Calculated properties

When MgZn4SeTe4 (No. 44) is calculated with DFT (PBEsol), the lowest zone-centre optic mode frequency (negative when imaginary) is 35.59 cm^-1.
We ran DFT (PBEsol) on BeCu2GeSe4 (No. 121) and found that its volume per atom is 20 Å3/atom.